{"compound": "CsBi2F7", "space_group": "Cmmm", "system": "under uniaxial strain of +1.5% in the [001] direction", "method": "optB88-vdW", "strain energy per atom [meV per atom]": 1.760, "uniaxial stress (tension positive) [GPa]": 1.837}
{"compound": "MgZrN2", "space_group": "R-3m", "system": "-1% biaxial strain parallel to (0001)", "method": "DFT (PBEsol)", "strain energy per atom [meV per atom]": 3.831, "mean biaxial stress (tension positive) [GPa]": -5.266}